According to r²SCAN, tetragonal Al3B2P5 (space group I-4m2, tetragonal) has an electron band mass of 0.36 m0.
According to rVV10, monoclinic C4S6 (space group P21/c, monoclinic) (at 6 GPa) has an electron band mass of 0.90 m0.
At the HLE17 level, NaCl (space group R3m) shows an electron band mass of 0.56 m0.
According to PBEsol, rhombohedral K2CdSnI6 (space group R3, rhombohedral) (+1% biaxial strain in the (0001) plane) has an electron band mass of 0.37 m0.
According to HSEsol, trigonal KFeAlH6 (space group P312, trigonal) has an electron band mass of 1.46 m0.
According to optB88-vdW, monoclinic Ba2SrTi3O9 (space group Cm, monoclinic) has an electron band mass of 0.82 m0.
At the r²SCAN level, triclinic Li2HgSiSe3Te (space group P1, triclinic) (P1 order with 50% unlike pairs) shows an electron band mass of 0.19 m0.
According to r2SCAN+D3(BJ), Al6Si5 (space group R-3c) (on the lattice of Al6Ge5) has an electron band mass of 0.27 m0.
At the HSE06 level, ZnAlSbSe (space group R3m) shows an electron band mass of 0.14 m0.
At the r2SCAN+rVV10 level, monoclinic C14H24Si2 (space group C2/m, monoclinic) (at 1 GPa) (remark: doubtful) shows an electron band mass of 2.01 m0.
According to rev-vdW-DF2, rhombohedral Sb2S2Se (space group R3m, rhombohedral) (remark: doubtful) has an electron band mass of 0.55 m0.
At the LDA (VWN) level, LiCaH3 (space group Pm-3m) shows an electron band mass of 0.46 m0.